PBEsol run on WMo4As4P in #8, +0.8% biaxial strain in the (001) plane finished: density of states within about 0.2 eV of the Fermi level = 0.446 states/eV per atom, energy relative to the unstrained cell = 2.582 meV/atom, mean in-plane stress, positive in tension = 3.386 GPa
SCAN run on YbCrMnBi2 in #156 (remark: 4f moments left out) finished: density of states within about 0.2 eV of the Fermi level = 0.423 states/eV per atom, spin polarisation near the Fermi level = -51.00 %, largest spin moment on one atom = 4.188 μB
LDA run on Ni4N in #221 finished: density of states within about 0.2 eV of the Fermi level = 1.550 states/eV per atom, spin polarisation near the Fermi level = -32.45 %, largest spin moment on one atom = 0.560 μB
r2SCAN run on MoHfP2 in #164 finished: density of states within about 0.2 eV of the Fermi level = 0.389 states/eV per atom, mean Fermi velocity = 3.944 10⁵ m/s
PBEsol run on Sr3Ca3Au2ZnHg in #38, +1.2% biaxial strain in the (001) plane (remark: doubtful) finished: density of states within about 0.2 eV of the Fermi level = 0.593 states/eV per atom
LDA run on TaNbC2 in R-3m finished: density of states within about 0.2 eV of the Fermi level = 0.332 states/eV per atom, mean Fermi velocity = 7.693 10⁵ m/s
PBE+D3(BJ) run on SbGaNAs in #160 finished: density of states within about 0.2 eV of the Fermi level = 0.413 states/eV per atom, mean Fermi velocity = 5.826 10⁵ m/s
PBEsol run on TaNbSe8 in #89 finished: density of states within about 0.2 eV of the Fermi level = 0.260 states/eV per atom
LDA run on HfPtSSe3 in #156, +3% shear strain between [11-20] and [0001] finished: density of states within about 0.2 eV of the Fermi level = 0.139 states/eV per atom
PBE run on Ti3PtSi4 in #6, -4.5% uniaxial strain along [001] finished: density of states within about 0.2 eV of the Fermi level = 0.642 states/eV per atom
BLYP run on Fe2CoPd5 in #123, +1.5% biaxial strain in the (100) plane finished: density of states within about 0.2 eV of the Fermi level = 0.689 states/eV per atom, spin polarisation near the Fermi level = -59.31 %, largest spin moment on one atom = 3.173 μB
PBE run on Pt3IrAl4 in #146, +2% uniaxial strain along [0001], other dimensions held finished: density of states within about 0.2 eV of the Fermi level = 0.474 states/eV per atom, energy relative to the unstrained cell = 4.988 meV/atom, uniaxial stress, positive in tension = 5.279 GPa
LAK run on Ti3TaIrCu5 in #38, at 8 GPa finished: density of states within about 0.2 eV of the Fermi level = 0.423 states/eV per atom
vdW-DF-cx run on ZrVSiGe in #25, +2.4% biaxial strain in the (001) plane, other dimensions held finished: density of states within about 0.2 eV of the Fermi level = 0.905 states/eV per atom, energy relative to the unstrained cell = 20.16 meV/atom, mean in-plane stress, positive in tension = 7.527 GPa
rev-vdW-DF2 run on SnNbMoSe6 in #156, at 8 GPa finished: density of states within about 0.2 eV of the Fermi level = 0.378 states/eV per atom
PBE run on YPt2CdP in P4/nmm finished: density of states within about 0.2 eV of the Fermi level = 0.476 states/eV per atom
PBEsol run on TaMoN2 in #156 finished: density of states within about 0.2 eV of the Fermi level = 0.320 states/eV per atom
r2SCAN run on fluorite-type PtAl2 in #225, on the lattice of PtGa2 finished: density of states within about 0.2 eV of the Fermi level = 0.377 states/eV per atom, mean Fermi velocity = 10.38 10⁵ m/s
r2SCAN run on WTi3Si2Ge2 in Pm, -3.6% biaxial strain in the (001) plane (remark: doubtful: the average over energy may be far from the value at the Fermi level itself, and can even change the other way) finished: density of states within about 0.2 eV of the Fermi level = 0.418 states/eV per atom
vdW-DF run on TaTi2C3 in #71 finished: density of states within about 0.2 eV of the Fermi level = 0.275 states/eV per atom
rev-vdW-DF2 run on PdNb2Te6, atomically thin sheet, +1.5% biaxial strain in its plane finished: density of states within about 0.2 eV of the Fermi level = 0.305 states/eV per atom, energy relative to the unstrained cell = 3.504 meV/atom, mean in-plane stress, positive in tension = 0.914 N/m
MS2 run on Au2CoIn in P3m1, on the lattice of Au2AgIn finished: density of states within about 0.2 eV of the Fermi level = 0.688 states/eV per atom, mean Fermi velocity = 3.770 10⁵ m/s, spin polarisation near the Fermi level = -64.58 %, largest spin moment on one atom = 1.944 μB
vdW-DF2 run on PdTaNbS6 in #8 finished: density of states within about 0.2 eV of the Fermi level = 0.153 states/eV per atom
PBEsol run on MnCoNi6 in C2/m finished: density of states within about 0.2 eV of the Fermi level = 1.327 states/eV per atom, spin polarisation near the Fermi level = -63.13 %, largest spin moment on one atom = 3.104 μB